First-principles data

We ran HSE on SnRb$_{2}$H$_{5}$F in No. 107 (uniaxial [100] strain of +2.25%) and found that its lattice constant c is 9.134 Å, its density is 3.186 g/cm³, its mean distance to the nearest neighbour is 2.124 Å and its mean transverse strain is -0.667 %.
We ran HISS on Ba3BiAs4 in Immm (+0.75% uniaxial strain along [001]) and found that its density of states within about 0.2 eV of the Fermi level is 0.190 states/eV per atom, its energy relative to the unstrained cell is 0.293 meV/atom and its uniaxial stress, positive in tension is 0.386 GPa.
We ran r²SCAN+rVV10 on PtVTiS$_{6}$ in No. 8 (biaxially strained by -1% in the (010) plane) and found that its largest spin moment on one atom is 1.185 μB.
We ran DFT-LDA on Ni$_{2}$Pd$_{2}$CoFe$_{5}$ in No. 123 and found that its net moment is 1.67 μB/atom.
We ran HSE on Mg2HgCdSe4 in P3m1 and found that its bulk modulus is 50 GPa.
When AlGa$_{5}$Sb$_{3}$As$_{3}$ in No. 156 is calculated with HSE, the computed smallest direct gap is 0.249 eV.
We ran r²SCAN on LaPd6As in P4/mmm and found that its density is 10.45 g/cm³, its mean distance to the nearest neighbour is 2.775 Å, its lattice constant a is 4.179 Å, its lattice constant c is 7.758 Å and its mean distance from the As site to its 12 nearest neighbours is 2.795 Å.
Experimentally, unstrained SiC (phase not stated) has a hole mass of 1 m_e. When 36H-silicon carbide ([0001], [11-20] shear strain component = +4.5%) is calculated with GGA-PBEsol (remark: doubtful: the result may have an error that comes from the set-up or the analysis), the hole mass (harmonic mean over directions) is 1.091 m_e.
We ran GGA-PBEsol on tin(II) diphosphate (Sn$_{2}$P$_{2}$O$_{7}$) in No. 14 (cell parameters taken from Cu$_{2}$P$_{2}$O$_{7}$) and found that its hole mass (harmonic mean over directions) is 0.907 m_e.
We ran TPSS on MgSnPSb in I212121 and found that its energy of formation is -0.22 eV/atom.
We ran HISS on silicon disulfide (SiS$_{2}$) in No. 20 and found that its mean electron mass is 0.77 m_e.
We ran vdW-DF3-opt1 on Pb$_{2}$IrLiO$_{6}$ in No. 146 and found that its density of states within about 0.2 eV of the Fermi level is 0.492 states/eV per atom.
We ran r²SCAN on Ru2NiPdSi2 in P4/mmm and found that its elastic constant C33 is 337.4 GPa, its elastic constant C44 is 98.91 GPa, its Poisson's ratio (Hill average) is 0.316, its longitudinal speed of sound in a polycrystal is 6.076 km/s, its transverse speed of sound in a polycrystal is 3.153 km/s and its elastic Debye temperature is 450.2 K.
We ran r²SCAN on KFeAlH6 in P312 and found that its volume is 10.3 Å³/atom.
We ran DFT-LDA on BiLi$_{9}$Sb$_{2}$ in No. 71 ((001) in-plane biaxial strain of +1.5%, no out-of-plane cell relaxation) (remark: doubtful) and found that its mean electron mass is 0.37 m_e.
We ran rVV10 on C$_{10}$H$_{7}$F$_{2}$NO$_{3}$S in No. 2 and found that its energy of formation is -0.42 eV/atom.